## SiO2/Si3N4, Si atom (bonded to 2 O at 1.60 to 1.62 Å and 2 N at 1.67 to 1.80 Å; bonded to the added O; 0.8 Å into the amorphous Si3N4 from the interface) at a Si dangling bond (backed by two N and one O) with added O (charge -1; 0.1 Å into the amorphous Si3N4 from the interface) in a stack
HSE06 ΔSCF results
remark: atoms' shifts narrowly missed their lab check; one small model of the interface; a lower structure may be missing; the frozen core made Si's shifts 12% too large in test molecules
Si 2p BE shift vs. the same atom without the defect: 0.17 eV

## Hf0.5Zr0.5O2 on SiO2/Si(001), Si atom (bonded to 3 O at 1.62 to 1.63 Å and 1 Si at 2.35 Å; 2.1 Å from the defect's centre; 0.8 Å into the amorphous SiO2 from the SiO2/Hf0.5Zr0.5O2 interface nearest the channel's lower face) at an O vacancy (charge 0; 0.8 Å into the amorphous SiO2 from the SiO2/Hf0.5Zr0.5O2 interface nearest the channel's lower face) in a stack
HSE06 ΔSCF results
remark: atoms' shifts narrowly missed their lab check; one small model of the interface; atoms move off their sites; the frozen core made Si's shifts 12% too large in test molecules
Si 2p BE shift vs. the same atom without the defect: -1.41 eV

## nitrided SiO2 on the (0001) and (000-1) faces of 4H-SiC, Si atom (bonded to 4 C at 1.79 to 1.96 Å; 1.8 Å from the defect's centre; 1.4 Å into the 4H-SiC from the interface at the C face (000-1) of 4H-SiC) at a C dangling bond (backed by three Si) (charge -1; 0.9 Å into the 4H-SiC from the interface at the C face (000-1) of 4H-SiC) in a stack
r2SCAN ΔSCF on HSE06 geometries results
remark: atoms' shifts narrowly missed their lab check; one small model of the interface; the frozen core made Si's shifts 12% too large in test molecules
Si 2p BE shift vs. the same atom without the defect: -0.94 eV

## Al2O3 on 4H-SiC(0001), Si atom (bonded to 1 H at 1.76 Å and 3 C at 1.83 to 1.87 Å; bonded to the added H; 6.1 Å into the 4H-SiC from the interface at the Si face (0001) of 4H-SiC) at interstitial H (charge +1; 4.6 Å into the 4H-SiC from the interface at the Si face (0001) of 4H-SiC) in a stack
PBEsol ΔSCF on HSE06 geometries results
remark: atoms' shifts narrowly missed their lab check; one small model of the interface; the frozen core made Si's shifts 12% too large in test molecules
Si 2p CLS vs. the mean BE inside defect-free 4H-SiC: 1.03 eV
initial-state part of ΔEB(Si 2p) w.r.t. the mean EB of interior sites in 4H-SiC with the defect absent: 1.10 eV
final-state shift ΔE_final(Si 2p) vs. the mean line inside defect-free 4H-SiC: -0.07 eV

## SiO2 layer on the (001) surface of silicon, Si atom (bonded to 3 O at 1.60 to 1.62 Å and 1 Br at 2.20 Å; bonded to the added Br; 3.2 Å into the amorphous SiO2 from the interface) at a Si dangling bond (backed by three O) with added Br (charge 0; 2.9 Å into the amorphous SiO2 from the interface) in a stack
PBEsol ΔSCF on HSE06 geometries results
remark: atoms' shifts narrowly missed their lab check; one small model of the interface; the frozen core made Si's shifts 12% too large in test molecules; includes this model's interface dipole
Si 2p core-level binding-energy shift ΔEB from the average peak position inside the pristine silicon: 3.76 eV
initial-state contribution to the Si 2p core-level shift relative to the mean line position inside the defect-free Si: 1.88 eV
Si 2p XPS shift, screening part (ref. average peak position inside defect-free silicon): 1.88 eV

## Si4O5N2 layer on the (001) surface of silicon, Si atom (bonded to 4 Si at 2.31 to 2.35 Å; 2.8 Å from the defect's centre; 5.1 Å into the Si from the interface) at interstitial H (charge +1; 5.4 Å into the Si from the interface) in a stack
HSE06 ΔSCF results
remark: atoms' shifts narrowly missed their lab check; one small model of the interface; the frozen core made Si's shifts 12% too large in test molecules
Si 2p core-level binding-energy shift ΔEB from the average peak position inside the pristine silicon: 0.29 eV

## Si3N4 layer on the (111) surface of silicon, Si atom (bonded to 4 N at 1.69 to 1.90 Å; 3.3 Å from the defect's centre; 1.4 Å into the amorphous Si3N4 from the interface) at an N vacancy (charge +1; 1.2 Å into the amorphous Si3N4 from the interface) in a stack
HSE06 ΔSCF results
remark: atoms' shifts narrowly missed their lab check; one small model of the interface; atoms move off their sites; the frozen core made Si's shifts 12% too large in test molecules
Si 2p BE shift vs. the same atom without the defect: 0.85 eV

## orthorhombic Hf0.5Zr0.5O2(100) on amorphous SiO2, Si atom (bonded to 3 O at 1.61 to 1.65 Å and 1 Si at 2.38 Å; 1.4 Å from the defect's centre; 5.1 Å into the amorphous SiO2 from the interface) at an O vacancy (charge 0; 5.7 Å into the amorphous SiO2 from the interface) in a stack
r2SCAN ΔSCF on HSE06 geometries results
remark: atoms' shifts narrowly missed their lab check; one small model of the interface; the alloy is an ordered stand-in; the frozen core made Si's shifts 12% too large in test molecules
Si 2p BE shift (reference: mean peak position inside the amorphous SiO2, defect absent): -0.93 eV

## Si0.75Ge0.25(001) channel strained to Si with HfO2/SiO2 as gate dielectric, Si atom (bonded to 1 O at 1.64 Å, 1 S at 2.03 Å and 2 Ge at 2.43 to 2.44 Å; bonded to the added S; at the Si0.75Ge0.25/SiO2 interface at the channel's lower face) at a Si dangling bond (backed by two Ge and one O) with added S (charge -1; 0.9 Å into the amorphous SiO2 from the Si0.75Ge0.25/SiO2 interface at the channel's lower face) in a stack
PBEsol ΔSCF on HSE06 geometries results
remark: atoms' shifts narrowly missed their lab check; one small model of the interface; the alloy is an ordered stand-in; the frozen core made Si's shifts 12% too large in test molecules
EB(Si 2p) − ⟨EB⟩(Si 2p inside defect-free Si0.75Ge0.25): 0.65 eV
silicon 2p chemical shift excluding final-state screening, referred to the average photoemission line inside the Si0.75Ge0.25 without the defect: 0.21 eV
Si 2p final-state shift vs. the average peak position in the interior of the pristine Si0.75Ge0.25: 0.44 eV

## ZrSiO4 (space group I41/amd), F on O's site next to a vacancy of O, charge +1, atom: Si with 2 O at 1.64 to 1.65 Å and 1 F at 1.78 Å, 1.3 Å from the defect
r2SCAN ΔSCF results
remark: such values missed their lab check; the frozen core may make Si's shifts 10 to 20% too large
Si 2p core-level shift (CLS) referenced to the ideal bulk crystal: -0.12 eV
initial-state contribution to the Si 2p core-level shift relative to the perfect crystal: 0.42 eV
final-state contribution to the Si 2p core-level shift relative to the perfect crystal: -0.54 eV

## 4H-SiC, magnesium–vacancy complex (Mg_{Si}–V_{C}), 4H polytype, charge 0, on the C site with 4 Si at 1.88 to 1.90 Å and the Si site with 4 C at 1.88 to 1.89 Å, atom: Si with 3 C at 1.85 to 1.86 Å, 2.0 Å from the defect
r2SCAN ΔSCF results
remark: such values missed their lab check; the frozen core may make Si's shifts 10 to 20% too large
silicon 2p core-electron binding energy minus its value at the same site in the defect-free lattice: 0.25 eV
Si 2p core-level shift with respect to the site-averaged pristine bulk value: 0.23 eV
initial-state contribution to the Si 2p core-level shift relative to the same site in the perfect crystal: 0.73 eV
final-state contribution to the Si 2p core-level shift relative to the same site in the perfect crystal: -0.48 eV

## HfO2 layer on the (001) surface of silicon, Si atom (bonded to 1 O at 1.60 Å and 3 Si at 2.33 to 2.53 Å; bonded to the added O; 0.5 Å into the Si from the interface) at a Si dangling bond (backed by three Si) with added O (charge -1; 0.1 Å into the amorphous HfO2 from the interface) in a stack
PBEsol ΔSCF on HSE06 geometries results
remark: atoms' shifts narrowly missed their lab check; one small model of the interface; the frozen core made Si's shifts 12% too large in test molecules
Si 2p core-level binding-energy shift ΔEB from the average peak position inside the pristine silicon: 0.30 eV
initial-state contribution to the Si 2p core-level shift relative to the mean line position inside the defect-free Si: 0.05 eV
Si 2p XPS shift, screening part (ref. average peak position inside defect-free silicon): 0.25 eV